Simulation summary

intermetallic MnCo₂Pd in P4mm, tetragonal, at 6 GPa
functional: PET-OMat-S (machine-learned potential)
remark: without LO-TO splitting
highest zone-center phonon frequency: 269 cm⁻¹

Y2HfAs3 in P-3m1
functional: r²SCAN+SOC
density of states within about 0.2 eV of the Fermi level: 0.266 states/eV per atom

In₃Al₂As₃P₂ in Cm, monoclinic
functional: DFT (r2SCAN)
mean distance from As to its nearest neighbour: 2.460 Å

vanadium tantalum tungsten germanide (V₂TaWGe₈) in P-1, triclinic
functional: PBEsol+DMFT
calculated band gap: 0.00 eV

MgMn₅SSe₅ in Cm, monoclinic, on the lattice of Ca5MgSSe5
functional: N12
largest spin moment on one atom: 4.270 μB

barium lithium silver arsenide (Ba₄Li₃AgAs₄) in Imm2, orthorhombic
functional: DFT (r2SCAN)
density: 4.929 g/cm³
mean distance to the nearest neighbour: 2.924 Å
lattice constant a: 4.625 Å
lattice constant b: 17.79 Å
lattice constant c: 8.004 Å
mean distance from the As site to its 3 nearest neighbours: 2.669 Å

intermetallic Hf₆Nb₂VIn₃ in Cmmm, orthorhombic
functional: PET-OMat-S (machine-learned potential)
formation energy: -0.11 eV per atom

BiSbTe₂I₂ in Pm, monoclinic
functional: MACE-MPA-0+D3(BJ) (machine-learned potential)
formation energy: -0.47 eV per atom

Hg₄SSe₂Te in Amm2, orthorhombic
functional: DFT (PBEsol)
remark: without LO-TO splitting
highest zone-center phonon frequency: 233 cm⁻¹

InGaB₂N₄ in Amm2, orthorhombic, +2.4% uniaxial strain along [010]
functional: hybrid DFT (HSE06)
calculated band gap: 3.12 eV

intermetallic Cu₃Co in Pmmm, orthorhombic
functional: PBEsol+SOC
density of states within about 0.2 eV of the Fermi level: 0.831 states/eV per atom
largest spin moment on one atom: 1.442 μB
largest orbital moment on one atom, in size: 0.089 μB

intermetallic V₂In in I4/mmm, tetragonal, -1% biaxial strain in the (001) plane
functional: hybrid DFT (HSE06)
volume: 15.5 Å³ per atom